Relaxed structures from a DFT study of Mo(PF3)6 adsorbed on Mo(110) precovered with 3.4 I per nm²

They can include metastable forms and reference structures, such as a clean host or a free molecule. Learned potentials proposed many of the starting structures, and made any amorphous part.

A slab (F18I6Mo101P6), relaxed in rev-vdW-DF2 with the first 50 atoms held:
131
Lattice="13.6343 0 0 -4.5448 12.8545 0 0 0 30" pbc="T T F"
Mo 0 0 6
Mo 2.727 0 6
Mo 5.454 0 6
Mo 8.181 0 6
Mo 10.907 0 6
Mo -0.909 2.571 6
Mo 1.818 2.571 6
Mo 4.545 2.571 6
Mo 7.272 2.571 6
Mo 9.998 2.571 6
Mo -1.818 5.142 6
Mo 0.909 5.142 6
Mo 3.636 5.142 6
Mo 6.363 5.142 6
Mo 9.089 5.142 6
Mo -2.727 7.713 6
Mo 0 7.713 6
Mo 2.727 7.713 6
Mo 5.454 7.713 6
Mo 8.181 7.713 6
Mo -3.636 10.284 6
Mo -0.909 10.284 6
Mo 1.818 10.284 6
Mo 4.545 10.284 6
Mo 7.272 10.284 6
Mo 0.909 1.286 8.226
Mo 3.636 1.286 8.226
Mo 6.363 1.286 8.226
Mo 9.089 1.286 8.226
Mo 11.816 1.286 8.226
Mo 0 3.856 8.226
Mo 2.727 3.856 8.226
Mo 5.454 3.856 8.226
Mo 8.181 3.856 8.226
Mo 10.907 3.856 8.226
Mo -0.909 6.427 8.226
Mo 1.818 6.427 8.226
Mo 4.545 6.427 8.226
Mo 7.272 6.427 8.226
Mo 9.999 6.427 8.226
Mo -1.818 8.998 8.226
Mo 0.909 8.998 8.226
Mo 3.636 8.998 8.226
Mo 6.363 8.998 8.226
Mo 9.089 8.998 8.226
Mo -2.727 11.569 8.226
Mo 0 11.569 8.226
Mo 2.727 11.569 8.226
Mo 5.454 11.569 8.226
Mo 8.181 11.569 8.226
Mo 7.267 2.575 10.414
Mo 3.641 5.137 10.414
Mo -2.716 7.722 10.439
Mo -0.914 10.271 10.439
Mo 1.82 10.303 10.449
Mo 4.541 10.265 10.449
Mo 7.277 10.296 10.439
Mo 9.079 12.844 10.438
Mo 5.449 0.004 10.454
Mo 8.18 0 10.47
Mo 10.906 0.001 10.457
Mo -0.892 2.58 10.45
Mo 1.823 2.567 10.454
Mo 4.547 2.574 10.463
Mo 9.999 2.572 10.47
Mo 0.908 5.14 10.47
Mo 6.36 5.138 10.462
Mo 9.085 5.145 10.455
Mo 11.799 5.133 10.452
Mo 0.001 7.712 10.459
Mo 2.727 7.713 10.469
Mo 5.459 7.708 10.455
Mo 8.183 7.715 10.464
Mo -3.635 10.284 10.454
Mo -1.82 12.851 10.464
Mo 0.912 1.266 12.616
Mo 3.634 1.283 12.596
Mo 6.353 1.294 12.606
Mo 9.039 1.323 12.607
Mo 11.82 1.264 12.606
Mo 2.736 3.847 12.608
Mo 10.956 3.83 12.624
Mo -0.048 3.882 12.624
Mo 5.454 3.857 12.585
Mo 8.171 3.865 12.607
Mo -0.912 6.449 12.609
Mo 1.873 6.388 12.604
Mo 4.556 6.419 12.607
Mo 7.274 6.431 12.597
Mo 9.995 6.449 12.625
Mo -1.864 9.029 12.591
Mo 0.885 8.996 12.607
Mo 3.592 9.036 12.619
Mo 6.381 8.997 12.618
Mo 9.083 8.984 12.588
Mo 2.769 11.533 12.622
Mo 8.223 11.535 12.585
Mo -2.717 11.578 12.591
Mo -0.018 11.567 12.621
Mo 5.474 11.573 12.605
I 10.403 0.357 14.933
I 1.326 2.905 14.932
I 9.576 4.79 14.93
I 0.53 7.345 14.928
I 4.937 8.065 14.926
I 1.416 12.518 14.927
F 8.228 10.228 15.894
F -3.004 11.836 15.875
F -1.13 10.5 16.516
F -2.716 7.824 16.604
F 7.763 8.268 17.168
P -2.331 11.276 17.186
P 8.189 9.773 17.402
F -1.54 12.586 17.586
F 6.76 10.343 17.761
F 13.084 0.308 18.066
P -2.716 8.134 18.153
F -1.199 7.794 18.437
F 10.295 6.769 18.64
Mo 10.007 10.204 18.848
P 9.051 12.317 19.302
F -0.395 10.834 19.858
F 0.803 0.599 19.998
F 7.749 12.434 20.186
P -1.846 10.49 20.378
F 7.272 8.844 20.452
P 8.797 9.218 20.625
F 9.285 7.851 21.239
F -1.452 9.267 21.297
F -1.938 11.584 21.509
F 8.665 10.024 21.976

A slab (F18I6Mo101P6), relaxed in rev-vdW-DF2 with the first 50 atoms held:
131
Lattice="13.6343 0 0 -4.5448 12.8545 0 0 0 30" pbc="T T F"
Mo 0 0 6
Mo 2.727 0 6
Mo 5.454 0 6
Mo 8.181 0 6
Mo 10.907 0 6
Mo -0.909 2.571 6
Mo 1.818 2.571 6
Mo 4.545 2.571 6
Mo 7.272 2.571 6
Mo 9.998 2.571 6
Mo -1.818 5.142 6
Mo 0.909 5.142 6
Mo 3.636 5.142 6
Mo 6.363 5.142 6
Mo 9.089 5.142 6
Mo -2.727 7.713 6
Mo 0 7.713 6
Mo 2.727 7.713 6
Mo 5.454 7.713 6
Mo 8.181 7.713 6
Mo -3.636 10.284 6
Mo -0.909 10.284 6
Mo 1.818 10.284 6
Mo 4.545 10.284 6
Mo 7.272 10.284 6
Mo 0.909 1.286 8.226
Mo 3.636 1.286 8.226
Mo 6.363 1.286 8.226
Mo 9.089 1.286 8.226
Mo 11.816 1.286 8.226
Mo 0 3.856 8.226
Mo 2.727 3.856 8.226
Mo 5.454 3.856 8.226
Mo 8.181 3.856 8.226
Mo 10.907 3.856 8.226
Mo -0.909 6.427 8.226
Mo 1.818 6.427 8.226
Mo 4.545 6.427 8.226
Mo 7.272 6.427 8.226
Mo 9.999 6.427 8.226
Mo -1.818 8.998 8.226
Mo 0.909 8.998 8.226
Mo 3.636 8.998 8.226
Mo 6.363 8.998 8.226
Mo 9.089 8.998 8.226
Mo -2.727 11.569 8.226
Mo 0 11.569 8.226
Mo 2.727 11.569 8.226
Mo 5.454 11.569 8.226
Mo 8.181 11.569 8.226
Mo 7.264 2.577 10.411
Mo 3.641 5.139 10.415
Mo 11.8 5.133 10.45
Mo -2.716 7.722 10.439
Mo -0.914 10.271 10.44
Mo 7.278 10.297 10.438
Mo 9.079 12.845 10.439
Mo 5.448 0.004 10.454
Mo 8.179 -0.001 10.467
Mo 10.907 0 10.46
Mo -0.891 2.578 10.452
Mo 1.823 2.568 10.454
Mo 4.546 2.575 10.462
Mo 9.999 2.573 10.467
Mo 0.909 5.14 10.47
Mo 6.359 5.139 10.462
Mo 9.084 5.146 10.454
Mo 0.002 7.712 10.459
Mo 2.728 7.714 10.47
Mo 5.459 7.709 10.454
Mo 8.182 7.715 10.463
Mo -3.634 10.284 10.453
Mo 1.821 10.302 10.451
Mo 4.544 10.264 10.451
Mo -1.82 12.853 10.463
Mo 0.912 1.263 12.622
Mo 3.633 1.282 12.595
Mo 6.349 1.296 12.605
Mo 9.03 1.328 12.595
Mo 11.82 1.262 12.609
Mo 2.735 3.847 12.61
Mo 10.957 3.829 12.619
Mo -0.048 3.881 12.623
Mo 5.453 3.858 12.585
Mo 8.168 3.867 12.606
Mo -0.913 6.449 12.607
Mo 1.872 6.389 12.606
Mo 4.557 6.423 12.61
Mo 7.274 6.432 12.596
Mo 9.994 6.446 12.621
Mo -1.863 9.032 12.593
Mo 0.888 8.994 12.608
Mo 3.597 9.035 12.624
Mo 6.386 9.003 12.622
Mo 9.084 8.986 12.587
Mo 2.77 11.531 12.618
Mo 8.228 11.536 12.591
Mo -2.716 11.58 12.589
Mo -0.019 11.568 12.623
Mo 5.477 11.574 12.608
I 10.346 0.395 14.922
I 1.321 2.909 14.932
I 9.582 4.775 14.927
I 0.519 7.341 14.93
I 4.973 8.069 14.933
I 1.431 12.519 14.925
F 8.548 11.041 15.955
F 10.615 8.221 16.101
F -1.021 10.283 16.44
F -2.22 12.347 16.404
F 8.447 7.923 17.039
P -1.837 11.203 17.424
F 12.907 -0.001 17.49
P 9.904 8.327 17.503
P 8.486 11.278 17.517
F 6.959 10.943 17.722
F 10.338 6.918 18.074
F -0.607 11.931 18.101
Mo -3.477 10.26 18.841
F -0.63 8.422 19.111
F 1.702 0.7 19.593
P -1.7 9.197 19.981
P -3.404 12.203 20.187
F 8.319 7.806 20.398
P 8.62 9.356 20.395
F 7.13 9.866 20.442
F 8.86 12.77 20.736
F -0.692 10.038 20.854
F -1.99 8.05 21.026
F -2.61 12.215 21.547
F 8.946 9.51 21.933

A slab (F18I6Mo101P6), relaxed in rev-vdW-DF2 with the first 50 atoms held:
131
Lattice="13.6343 0 0 -4.5448 12.8545 0 0 0 30" pbc="T T F"
Mo 0 0 6
Mo 2.727 0 6
Mo 5.454 0 6
Mo 8.181 0 6
Mo 10.907 0 6
Mo -0.909 2.571 6
Mo 1.818 2.571 6
Mo 4.545 2.571 6
Mo 7.272 2.571 6
Mo 9.998 2.571 6
Mo -1.818 5.142 6
Mo 0.909 5.142 6
Mo 3.636 5.142 6
Mo 6.363 5.142 6
Mo 9.089 5.142 6
Mo -2.727 7.713 6
Mo 0 7.713 6
Mo 2.727 7.713 6
Mo 5.454 7.713 6
Mo 8.181 7.713 6
Mo -3.636 10.284 6
Mo -0.909 10.284 6
Mo 1.818 10.284 6
Mo 4.545 10.284 6
Mo 7.272 10.284 6
Mo 0.909 1.286 8.226
Mo 3.636 1.286 8.226
Mo 6.363 1.286 8.226
Mo 9.089 1.286 8.226
Mo 11.816 1.286 8.226
Mo 0 3.856 8.226
Mo 2.727 3.856 8.226
Mo 5.454 3.856 8.226
Mo 8.181 3.856 8.226
Mo 10.907 3.856 8.226
Mo -0.909 6.427 8.226
Mo 1.818 6.427 8.226
Mo 4.545 6.427 8.226
Mo 7.272 6.427 8.226
Mo 9.999 6.427 8.226
Mo -1.818 8.998 8.226
Mo 0.909 8.998 8.226
Mo 3.636 8.998 8.226
Mo 6.363 8.998 8.226
Mo 9.089 8.998 8.226
Mo -2.727 11.569 8.226
Mo 0 11.569 8.226
Mo 2.727 11.569 8.226
Mo 5.454 11.569 8.226
Mo 8.181 11.569 8.226
Mo 0.017 0.005 10.447
Mo 8.19 0.013 10.433
Mo 4.549 2.565 10.418
Mo 9.994 2.576 10.45
Mo 12.714 2.557 10.439
Mo 9.077 5.13 10.437
Mo -0.012 7.703 10.442
Mo 2.731 7.73 10.445
Mo 5.45 7.697 10.445
Mo -0.896 10.294 10.439
Mo 5.457 0.003 10.464
Mo 1.818 2.573 10.476
Mo 7.262 2.572 10.458
Mo 0.906 5.146 10.459
Mo 3.636 5.139 10.47
Mo 6.362 5.143 10.454
Mo 11.815 5.139 10.464
Mo -2.727 7.715 10.458
Mo 8.194 7.722 10.452
Mo 1.815 10.286 10.454
Mo 4.543 10.284 10.47
Mo 7.275 10.277 10.462
Mo 9.994 10.27 10.451
Mo 6.366 12.849 10.46
Mo -1.816 12.851 10.456
Mo 0.852 1.314 12.618
Mo 3.649 1.276 12.615
Mo 6.362 1.287 12.59
Mo 9.087 1.282 12.584
Mo 11.806 1.297 12.581
Mo 2.78 3.819 12.609
Mo 5.473 3.848 12.611
Mo 8.225 3.82 12.587
Mo -0.022 3.857 12.626
Mo 10.91 3.859 12.598
Mo -0.909 6.423 12.6
Mo 1.808 6.42 12.604
Mo 7.275 6.405 12.598
Mo 9.998 6.403 12.603
Mo 4.503 6.462 12.623
Mo -1.793 9.006 12.601
Mo 0.894 9.002 12.609
Mo 3.68 8.961 12.621
Mo 6.374 8.999 12.604
Mo 9.082 9.004 12.63
Mo -2.713 11.573 12.6
Mo 0.002 11.575 12.59
Mo 2.727 11.586 12.617
Mo 5.407 11.617 12.627
Mo 8.185 11.553 12.598
I 2.217 0.36 14.939
I 1.394 4.795 14.929
I 5.858 5.498 14.932
I 10.511 8.009 14.933
I 2.307 9.947 14.928
I 6.761 10.62 14.935
F 11.847 1.22 15.834
F 10.839 4.273 15.944
F 8.942 0.588 15.982
F 7.857 2.705 16.2
P 8.588 1.636 17.105
F -0.301 2.401 17.269
F 9.226 5.329 17.343
P 12.035 1.505 17.374
P 10.464 4.356 17.478
F 7.296 0.916 17.663
F 12.749 0.148 17.759
F 11.54 5.431 17.895
Mo 10.229 2.323 18.662
F 5.413 11.787 18.695
F 7.13 3.664 19.3
P 9.988 0.19 19.654
P 8.525 3.324 19.959
F -0.461 2.235 20.434
P 11.752 2.921 20.371
F 4.164 12.693 20.504
F -1.412 4.413 20.554
F 8.813 4.748 20.583
F 6.532 12.51 20.665
F 7.985 2.627 21.266
F 11.321 2.65 21.867

A slab (F18I6Mo101P6), relaxed in rev-vdW-DF2 with the first 50 atoms held:
131
Lattice="13.6343 0 0 -4.5448 12.8545 0 0 0 30" pbc="T T F"
Mo 0 0 6
Mo 2.727 0 6
Mo 5.454 0 6
Mo 8.181 0 6
Mo 10.907 0 6
Mo -0.909 2.571 6
Mo 1.818 2.571 6
Mo 4.545 2.571 6
Mo 7.272 2.571 6
Mo 9.998 2.571 6
Mo -1.818 5.142 6
Mo 0.909 5.142 6
Mo 3.636 5.142 6
Mo 6.363 5.142 6
Mo 9.089 5.142 6
Mo -2.727 7.713 6
Mo 0 7.713 6
Mo 2.727 7.713 6
Mo 5.454 7.713 6
Mo 8.181 7.713 6
Mo -3.636 10.284 6
Mo -0.909 10.284 6
Mo 1.818 10.284 6
Mo 4.545 10.284 6
Mo 7.272 10.284 6
Mo 0.909 1.286 8.226
Mo 3.636 1.286 8.226
Mo 6.363 1.286 8.226
Mo 9.089 1.286 8.226
Mo 11.816 1.286 8.226
Mo 0 3.856 8.226
Mo 2.727 3.856 8.226
Mo 5.454 3.856 8.226
Mo 8.181 3.856 8.226
Mo 10.907 3.856 8.226
Mo -0.909 6.427 8.226
Mo 1.818 6.427 8.226
Mo 4.545 6.427 8.226
Mo 7.272 6.427 8.226
Mo 9.999 6.427 8.226
Mo -1.818 8.998 8.226
Mo 0.909 8.998 8.226
Mo 3.636 8.998 8.226
Mo 6.363 8.998 8.226
Mo 9.089 8.998 8.226
Mo -2.727 11.569 8.226
Mo 0 11.569 8.226
Mo 2.727 11.569 8.226
Mo 5.454 11.569 8.226
Mo 8.181 11.569 8.226
Mo 2.727 0.021 10.438
Mo -0.894 2.582 10.444
Mo 7.262 2.556 10.435
Mo 3.643 5.139 10.419
Mo 11.802 5.133 10.444
Mo -2.72 7.729 10.45
Mo 8.168 7.702 10.436
Mo 1.827 10.299 10.439
Mo 4.544 10.264 10.447
Mo 7.283 10.292 10.444
Mo 9.086 12.84 10.447
Mo 5.446 0.001 10.451
Mo 10.914 0 10.459
Mo 1.817 2.572 10.456
Mo 4.54 2.579 10.459
Mo 9.997 2.573 10.473
Mo 0.912 5.143 10.467
Mo 6.361 5.136 10.465
Mo 9.086 5.145 10.454
Mo -0.007 7.715 10.461
Mo 2.725 7.712 10.474
Mo 5.456 7.711 10.457
Mo -3.632 10.279 10.459
Mo -0.907 10.284 10.47
Mo 3.644 12.852 10.462
Mo 0.928 1.275 12.613
Mo 3.685 1.259 12.587
Mo 6.368 1.29 12.588
Mo 9.026 1.314 12.636
Mo 11.818 1.281 12.599
Mo 2.739 3.843 12.61
Mo 8.163 3.848 12.624
Mo 10.959 3.825 12.625
Mo -0.048 3.883 12.617
Mo 5.454 3.854 12.594
Mo -0.908 6.442 12.604
Mo 1.868 6.393 12.607
Mo 4.557 6.418 12.612
Mo 7.266 6.422 12.589
Mo 9.983 6.423 12.595
Mo -1.81 8.995 12.64
Mo 0.898 9.021 12.624
Mo 3.593 9.042 12.614
Mo 6.378 8.994 12.612
Mo 9.061 8.988 12.598
Mo -2.727 11.597 12.603
Mo 0.011 11.569 12.59
Mo 2.719 11.578 12.585
Mo 5.468 11.569 12.593
Mo 8.181 11.572 12.599
I 10.458 0.342 14.929
I 1.307 2.936 14.927
I 9.586 4.786 14.935
I 0.495 7.375 14.929
I 4.962 8.062 14.931
I -3.28 10.001 14.93
F -0.178 11.534 15.876
F 2.874 11.483 15.897
F 4.186 1.061 16.017
F 7.032 1.891 16.219
P -0.217 12.671 16.976
F 2.457 9.678 17.391
F -1.745 12.533 17.362
P 2.76 11.228 17.453
P 7.112 1.628 17.77
F 4.303 11.132 17.766
F 8.685 1.649 17.915
F 6.839 3.107 18.254
F -0.49 9.797 18.641
Mo 1.374 12.668 18.715
F 3.807 2.473 18.993
P 0.302 10.76 19.614
P 4.536 1.363 19.851
F 1.195 9.661 20.314
P 2.827 12.645 20.584
F 3.287 0.886 20.683
F -0.799 10.886 20.733
F 3.96 11.557 20.709
F 8.246 1.059 20.925
F 5.169 2.318 20.937
F 2.182 12.444 22.013

A slab (F18I6Mo101P6), relaxed in rev-vdW-DF2 with the first 50 atoms held:
131
Lattice="13.6343 0 0 -4.5448 12.8545 0 0 0 30" pbc="T T F"
Mo 0 0 6
Mo 2.727 0 6
Mo 5.454 0 6
Mo 8.181 0 6
Mo 10.907 0 6
Mo -0.909 2.571 6
Mo 1.818 2.571 6
Mo 4.545 2.571 6
Mo 7.272 2.571 6
Mo 9.998 2.571 6
Mo -1.818 5.142 6
Mo 0.909 5.142 6
Mo 3.636 5.142 6
Mo 6.363 5.142 6
Mo 9.089 5.142 6
Mo -2.727 7.713 6
Mo 0 7.713 6
Mo 2.727 7.713 6
Mo 5.454 7.713 6
Mo 8.181 7.713 6
Mo -3.636 10.284 6
Mo -0.909 10.284 6
Mo 1.818 10.284 6
Mo 4.545 10.284 6
Mo 7.272 10.284 6
Mo 0.909 1.286 8.226
Mo 3.636 1.286 8.226
Mo 6.363 1.286 8.226
Mo 9.089 1.286 8.226
Mo 11.816 1.286 8.226
Mo 0 3.856 8.226
Mo 2.727 3.856 8.226
Mo 5.454 3.856 8.226
Mo 8.181 3.856 8.226
Mo 10.907 3.856 8.226
Mo -0.909 6.427 8.226
Mo 1.818 6.427 8.226
Mo 4.545 6.427 8.226
Mo 7.272 6.427 8.226
Mo 9.999 6.427 8.226
Mo -1.818 8.998 8.226
Mo 0.909 8.998 8.226
Mo 3.636 8.998 8.226
Mo 6.363 8.998 8.226
Mo 9.089 8.998 8.226
Mo -2.727 11.569 8.226
Mo 0 11.569 8.226
Mo 2.727 11.569 8.226
Mo 5.454 11.569 8.226
Mo 8.181 11.569 8.226
Mo 7.264 2.577 10.411
Mo 3.641 5.138 10.415
Mo -2.716 7.722 10.439
Mo -0.914 10.27 10.44
Mo 7.278 10.297 10.438
Mo 9.079 12.844 10.439
Mo 5.448 0.004 10.454
Mo 8.179 -0.001 10.467
Mo 10.907 0 10.46
Mo -0.891 2.578 10.452
Mo 1.823 2.567 10.454
Mo 4.546 2.575 10.462
Mo 9.999 2.573 10.467
Mo 0.909 5.14 10.47
Mo 6.359 5.139 10.462
Mo 9.084 5.146 10.454
Mo 11.8 5.133 10.45
Mo 0.001 7.712 10.459
Mo 2.728 7.713 10.47
Mo 5.459 7.709 10.454
Mo 8.182 7.715 10.463
Mo -3.635 10.283 10.453
Mo 1.821 10.302 10.451
Mo 4.544 10.264 10.451
Mo -1.82 12.853 10.463
Mo 0.912 1.263 12.622
Mo 3.633 1.282 12.596
Mo 6.349 1.295 12.605
Mo 9.029 1.328 12.594
Mo 11.819 1.262 12.609
Mo 2.735 3.847 12.61
Mo 10.957 3.829 12.619
Mo -0.048 3.881 12.623
Mo 5.452 3.857 12.585
Mo 8.168 3.867 12.606
Mo -0.913 6.449 12.607
Mo 1.872 6.388 12.606
Mo 4.556 6.422 12.61
Mo 7.274 6.432 12.596
Mo 9.994 6.446 12.621
Mo -1.863 9.031 12.593
Mo 0.887 8.994 12.608
Mo 3.596 9.035 12.624
Mo 6.385 9.003 12.622
Mo 9.084 8.986 12.586
Mo 2.769 11.531 12.618
Mo 8.227 11.536 12.591
Mo -2.716 11.58 12.588
Mo -0.019 11.568 12.623
Mo 5.477 11.574 12.609
I 10.342 0.398 14.921
I 1.321 2.908 14.932
I 9.582 4.774 14.927
I 0.519 7.34 14.929
I 4.973 8.069 14.933
I 1.427 12.517 14.926
F 8.601 11.09 15.914
F 10.604 8.196 16.115
F -1.039 10.25 16.449
F -2.168 12.352 16.462
F 8.402 7.954 16.989
F 12.913 0.021 17.474
P 9.854 8.323 17.494
P -1.832 11.169 17.453
P 8.492 11.3 17.478
F 6.959 10.959 17.631
F 10.237 6.907 18.081
F -0.582 11.836 18.157
Mo -3.518 10.254 18.834
F -0.703 8.377 19.162
F 1.712 0.681 19.591
P -1.792 9.148 20.012
P -3.431 12.197 20.179
F 8.149 7.856 20.326
P 8.523 9.39 20.354
F 7.058 9.97 20.393
F 8.837 12.792 20.705
F -0.804 9.953 20.938
F -2.134 7.981 21.019
F -2.658 12.197 21.552
F 8.836 9.502 21.899

A slab (F18I6Mo101P6), relaxed in rev-vdW-DF2 with the first 50 atoms held:
131
Lattice="13.6343 0 0 -4.5448 12.8545 0 0 0 30" pbc="T T F"
Mo 0 0 6
Mo 2.727 0 6
Mo 5.454 0 6
Mo 8.181 0 6
Mo 10.907 0 6
Mo -0.909 2.571 6
Mo 1.818 2.571 6
Mo 4.545 2.571 6
Mo 7.272 2.571 6
Mo 9.998 2.571 6
Mo -1.818 5.142 6
Mo 0.909 5.142 6
Mo 3.636 5.142 6
Mo 6.363 5.142 6
Mo 9.089 5.142 6
Mo -2.727 7.713 6
Mo 0 7.713 6
Mo 2.727 7.713 6
Mo 5.454 7.713 6
Mo 8.181 7.713 6
Mo -3.636 10.284 6
Mo -0.909 10.284 6
Mo 1.818 10.284 6
Mo 4.545 10.284 6
Mo 7.272 10.284 6
Mo 0.909 1.286 8.226
Mo 3.636 1.286 8.226
Mo 6.363 1.286 8.226
Mo 9.089 1.286 8.226
Mo 11.816 1.286 8.226
Mo 0 3.856 8.226
Mo 2.727 3.856 8.226
Mo 5.454 3.856 8.226
Mo 8.181 3.856 8.226
Mo 10.907 3.856 8.226
Mo -0.909 6.427 8.226
Mo 1.818 6.427 8.226
Mo 4.545 6.427 8.226
Mo 7.272 6.427 8.226
Mo 9.999 6.427 8.226
Mo -1.818 8.998 8.226
Mo 0.909 8.998 8.226
Mo 3.636 8.998 8.226
Mo 6.363 8.998 8.226
Mo 9.089 8.998 8.226
Mo -2.727 11.569 8.226
Mo 0 11.569 8.226
Mo 2.727 11.569 8.226
Mo 5.454 11.569 8.226
Mo 8.181 11.569 8.226
Mo 8.198 0.013 10.43
Mo 4.549 2.559 10.411
Mo 9.98 2.562 10.428
Mo -1.801 5.145 10.441
Mo 6.361 5.14 10.449
Mo 0.002 7.688 10.432
Mo 2.734 7.732 10.445
Mo 5.45 7.697 10.447
Mo 8.175 7.723 10.42
Mo 0.023 0.003 10.464
Mo 2.73 0.004 10.465
Mo 5.455 -0.001 10.469
Mo 1.815 2.573 10.47
Mo 7.256 2.575 10.46
Mo 12.7 2.559 10.451
Mo 0.916 5.133 10.455
Mo 3.639 5.142 10.472
Mo 9.089 5.148 10.47
Mo 10.901 7.716 10.463
Mo -3.635 10.287 10.468
Mo -0.915 10.287 10.483
Mo 1.809 10.289 10.451
Mo 4.546 10.285 10.466
Mo 7.276 10.279 10.464
Mo 6.372 12.846 10.461
Mo 0.849 1.321 12.606
Mo 3.667 1.273 12.616
Mo 6.364 1.31 12.58
Mo 9.102 1.295 12.573
Mo 11.811 1.289 12.611
Mo 2.794 3.825 12.592
Mo 8.201 3.833 12.596
Mo 0.013 3.859 12.64
Mo 5.468 3.851 12.613
Mo -0.924 6.438 12.576
Mo 1.812 6.436 12.629
Mo 7.28 6.425 12.587
Mo 9.98 6.433 12.589
Mo 4.513 6.463 12.622
Mo -1.749 8.937 12.604
Mo 0.927 8.972 12.619
Mo 3.676 8.967 12.59
Mo 6.389 9.009 12.612
Mo 9.106 8.995 12.604
Mo -0.01 11.587 12.627
Mo 2.76 11.565 12.604
Mo 5.372 11.611 12.636
Mo 8.135 11.58 12.605
Mo 10.927 3.861 12.671
Mo -2.733 11.558 12.724
P 10.664 4.565 14.827
I 1.475 4.795 14.922
I 5.914 5.469 14.91
I 1.421 10.578 14.916
I 6.62 10.636 14.937
I 2.232 0.627 14.953
I -3.065 9.642 14.951
F 10.031 6.011 15.264
F 11.979 1.32 15.786
F 7.549 1.384 15.888
F 9.642 3.766 15.921
F 11.843 4.662 15.924
F 4.266 12.493 16.912
P 8.333 1.113 17.252
P 11.659 1.46 17.349
F 7.164 12.766 17.684
F -0.5 1.798 17.808
F 7.641 5.339 17.857
F 7.075 0.701 18.116
Mo 9.82 2.74 18.055
F 10.967 5.952 18.423
P 7.998 4.071 18.745
F -0.867 4.443 18.825
F 6.534 3.488 18.864
P 11.192 4.468 18.933
P 9.897 1.663 20.038
F 9.615 0.099 20.103
F 8.039 4.8 20.142
F 11.099 4.769 20.48
F 11.245 1.634 20.88
F 8.938 2.067 21.236
